Calculated properties

RPBE on r2SCAN geometries gives Na on Nb's site in NbAl3 in I4/mmm (rich limits set by the pure elements or spontaneous vacancies, ignoring other compounds) (remark: not checked against measurements) a solution energy of Na under Nb-rich conditions, relative to bulk Na of 3.13 eV and a solution energy of Na under Al-rich conditions, relative to bulk Na of 1.46 eV.
DD-PBE0 on r2SCAN geometries gives an Rh atom dissolved interstitially in amorphous TiSi2O6 (charge +1, Fermi level at mid-gap, mean over cells' lowest sites) (remark: not checked against measurements; a learned potential made the glass; the glass settled further in some cells) an insertion energy relative to an isolated Rh atom of -3.12 eV.
PBEsol on r2SCAN geometries gives N-site Cd in tantalum nitride in P-62m (remark: not checked against measurements; may not be converged with the cell's size) a solution energy of Cd relative to bulk Cd and N2 of 11.46 eV.
PBEsol on r2SCAN geometries predicts that Sc on Mo's site in Mo3Al in Pm-3n (remark: not checked against measurements) has a defect formation energy of dissolved Sc, chemical potentials fixed by bulk Sc and bulk Mo of 0.49 eV.
r2SCAN meta-GGA predicts that an Ir atom dissolved interstitially in amorphous TiO2 (charge +1, Fermi level at mid-gap, mean over cells' lowest sites) (remark: not checked against measurements; a learned potential made the glass) has a solution energy referenced to bulk Ir of 1.34 eV and an insertion energy relative to an isolated Ir atom of -5.77 eV.
optB86b-vdW on r2SCAN geometries gives Si-site Re in ruthenium monosilicide in Pm-3m (rich limits set by the pure elements or spontaneous vacancies, ignoring other compounds) (remark: not checked against measurements; may not be converged with the cell's size) a solution energy of Re under Ru-rich conditions, relative to bulk Re of 2.96 eV and a solution energy of Re under Si-rich conditions, relative to bulk Re of 3.56 eV.
r2SCAN meta-GGA predicts that Sc-site Ti in ScAl in Pm-3m (rich limits set by the pure elements or spontaneous vacancies, ignoring other compounds) (remark: not checked against measurements) has a solution energy of Ti under Sc-rich conditions, relative to bulk Ti of 0.59 eV and a solution energy of Ti under Al-rich conditions, relative to bulk Ti of -0.40 eV.
r2SCAN meta-GGA gives W-site vanadium in tungsten carbide in P-6m2 (rich limits set by the pure elements or spontaneous vacancies, ignoring other compounds) (remark: not checked against measurements) a solution energy of V under W-rich conditions, relative to bulk V of 0.07 eV and a solution energy of V under C-rich conditions, relative to bulk V of -0.39 eV.
r2SCAN+rVV10 on rescaled r2SCAN geometries predicts that one He atom captured by the Mo monovacancy in molybdenum mononitride in Pnma (He next to 6 N and 4 Mo, including the vacancy's formation, He taken from He gas, removed Mo referred to the pure element) (remark: not checked against measurements; the defect's cell may have distorted, which slightly raises its energy) has a dissolution energy neglecting zero-point vibrations of 2.26 eV and an energy of solution corrected for zero-point vibrations using r2SCAN frequencies of 2.37 eV.
RPBE on r2SCAN geometries gives an Zn atom dissolved interstitially in amorphous Cu50Zr50 (relaxed from the largest voids, mean over sites) (remark: not checked against measurements; a learned potential made the glass) a solution energy referenced to bulk Zn of 0.03 eV.
r2SCAN meta-GGA gives C-site Pt in hafnium carbide in Fm-3m (remark: not checked against measurements) a heat of solution of platinum (references: bulk Pt, diamond-phase carbon) of 3.91 eV.
optB86b-vdW on r2SCAN geometries predicts that Si-site Ru in titanium disilicide in Cmcm (the lowest of the inequivalent sites) (remark: not checked against measurements) has a defect formation energy of dissolved Ru, chemical potentials fixed by bulk Ru and bulk Si of 0.10 eV.
RPBE on rescaled r2SCAN geometries predicts that C trapped at a vacancy of Si in NiSi2 in Fm-3m (C next to 4 Si, one Ni atom moved from its own site to a site of Si, including the vacancy's formation, C taken from diamond, removed Si referred to the pure element) (remark: not checked against measurements) has a dissolution energy neglecting zero-point vibrations of 2.97 eV.
PBEsol on r2SCAN geometries predicts that an P atom dissolved interstitially in amorphous Ru46W28N26 (relaxed from the largest voids, mean over sites) (remark: not checked against measurements; a learned potential made the glass; the glass settled further at some sites) has a solution energy referenced to bulk P of -0.88 eV.
r2SCAN meta-GGA gives Ca on Al's site in RuAl in Pm-3m (rich limits set by the pure elements or spontaneous vacancies, ignoring other compounds) (remark: not checked against measurements) a solution energy of Ca under Ru-rich conditions, relative to bulk Ca of 2.37 eV and a solution energy of Ca under Al-rich conditions, relative to bulk Ca of 3.79 eV.
DD-PBE0 on r2SCAN geometries gives an interstitial Tl atom in porous organosilicate glass (SiCOH) with two methyls per three Si atoms (charge +1, Fermi level at mid-gap, mean over cells' lowest sites) (remark: not checked against measurements; the glass is a bond-switching model) an insertion energy relative to an isolated Tl atom of -2.13 eV.